Computed values

| crystal | space group | case | method | result | lab value |
|---|---|---|---|---|---|
| scheelite SrWO4 | #88 | uniaxial [110] strain of +1.5%, laterally clamped | r2SCAN meta-GGA | min. optical phonon freq. at Γ (imag. as negative) 76.50 cm^-1; one-third of the trace of the high-frequency dielectric tensor 3.312; directionally averaged long-wavelength refractive index 1.820 | unstrained SrWO4 (I41/a): refractive index = 1.8719 (at 589 nm, along c) |
| ordered Ga0.8Al0.2N | #82 | - | PET-OMAD-S (machine-learned potential) | min. optical phonon freq. at Γ (imag. as negative) 186.1 cm^-1 | - |
| CaLa2Al2 | #65 | - | DFT (PBEsol) | min. optical phonon freq. at Γ (imag. as negative) 77.86 cm^-1; electron-phonon interaction constant lambda 0.583; conduction-electron mean free path at 300 K 2.369 nm | - |
| ordered AlP0.25Sb0.75 | #38 | - | r2SCAN meta-GGA | min. optical phonon freq. at Γ (imag. as negative) 55.65 cm^-1; average lattice thermal conductivity at 300 K 30.57 W/m-K; average κ_L at 300 K (isotopically pure) 31.28 W/m-K | - |
| AgCuTlInTe4 | #82 | - | DFT (PBEsol) | min. optical phonon freq. at Γ (imag. as negative) 33.20 cm^-1 | - |
| In2Al2N3As | #35 | external pressure of 1.5 GPa | r2SCAN meta-GGA | min. optical phonon freq. at Γ (imag. as negative) 90.97 cm^-1 | - |
| Mg2HgZn2Te5 | R3m | - | DFT (PBEsol) | min. optical phonon freq. at Γ (imag. as negative) 18.91 cm^-1 | - |
| Rb4HCl2Br | P2/m | -0.5% uniaxial strain along [100] | DFT (PBEsol) | min. optical phonon freq. at Γ (imag. as negative) 35.89 cm^-1 | - |
| ordered Fe3Al0.5Ga0.5Si2 | #139 | +3% uniaxial deformation along [001] | DFT (PBEsol) | min. optical phonon freq. at Γ (imag. as negative) 137.8 cm^-1 | - |
| C2F6S | #11 | external pressure of 4 GPa | PET-MAD-S 1.6+D3(BJ) (machine-learned potential) | min. optical phonon freq. at Γ (imag. as negative) -44.76 cm^-1 | - |
| V4GaGe | P4/mmm | +2% biaxial strain in the (001) plane | r2SCAN meta-GGA | min. optical phonon freq. at Γ (imag. as negative) 128.1 cm^-1 | - |
| WP2 | Cmc21 | -2% biaxial strain in the (001) plane | PET-OMAD-S (machine-learned potential) | min. optical phonon freq. at Γ (imag. as negative) 156.5 cm^-1 | - |